Simulation summary

At the HSE06 level, the (010) surface of Mg3WO6 (P21/c) (10.6 Å film) shows a mean nearest-neighbor separation of 1.906 Å, a film thickness (nucleus to nucleus) of 10.42 Å and a shortest interatomic distance of 1.774 Å.
At the PBEsol level, a neutral missing Al atom (site 1 of 3) in monoclinic gallium aluminum antimonide (GaAl3Sb4) (Pm) (32-site supercell, all Δμ = 0 relative to the elemental phases) shows a formation energy of 2.34 eV.
According to AM05, substitutional Cu on the Zn site in ilmenite-type ZnGeO3 (R-3) (on 1 of 8 sublattice sites) (remark: doubtful: it includes the strain energy of another functional's geometry) has a substitution energy E_sub of 2.68 eV.
At the TM level, substitutional Ga on the Se site (site 1 of 2) in triclinic SeS2 (P1) (on 1 of 12 sublattice sites) shows a calculated largest eigenvalue gap in the neighborhood of the Fermi level of 0.612 eV and a calculated energy gap between occupied and unoccupied states of 0.321 eV.
At the r2SCAN level, the (001) surface of GeSiO4 (P21/c) (4.7 Å film) shows an electron affinity χ of 3.51 eV.
According to HSE06, the (11-20) surface of Zr4SnPN2 (P-6m2) (8.3 Å film) has a calculated bandgap energy of 0.00 eV.
At the PBEsol level, orthorhombic rhodium platinum boride (RhPt2B) (Pmmn) shows a θ_D^el of 262.1 K.
At the r2SCAN level, a neutral Nb-on-Al antisite (8-fold site) in NbCo2Al3 (P4/mmm) (24-atom cell) shows an average displacement of first-nearest-neighbor atoms away from the defect site of 0.027 Å and a greatest distance moved by any host atom of 0.043 Å.
At the PET-OMat-S (machine-learned potential) level, orthorhombic Rb2GeClBr3 (Immm) shows a min. optical phonon freq. at Γ (imag. as negative) of -120.3 cm⁻¹.
At the r2SCAN level, Na substituting for K in Rb2KAg3Sb2 (R-3m) (1 in 4) shows a substitution energy E_sub of 0.74 eV.
According to PBEsol, the (110) surface plane of monoclinic vanadium platinum nitride (V3PtN) (C2/m) (10.6 Å thin film) has a mean density of states in a window of roughly ±0.2 eV centred on E_F of 0.909 states/eV per atom.
According to PET-OMat-S (machine-learned potential), Sr4Ir2NiPtGa8 (Cm) has a cell volume per atom of 21.6 Å3/atom.
According to r²SCAN-L, a freestanding sheet of tetragonal iron rhodium selenide (FeRhSe2) (P-4m2) (1-layer-thick film) has a calculated bandgap energy of 0.00 eV.
At the PBEsol level, orthorhombic BaMg5Pt2 intermetallic (Immm) (remark: without LO-TO splitting) shows a maximum zone-center phonon frequency (no LO-TO splitting) of 332 cm⁻¹.
According to WC, the (100) surface plane of tetragonal cadmium tin selenide (CdSn4Se5) (I4/m) (18.6 Å thin film) (remark: doubtful: it includes the strain energy of another functional's geometry) has a surface energy γ of 0.54 J m-2.
At the PBEsol level, tetragonal lithium calcium uranium fluoride (LiCaUF8) (I-4) shows a unit-cell parameter a of 5.257 Å and a c-axis lattice parameter of 10.80 Å.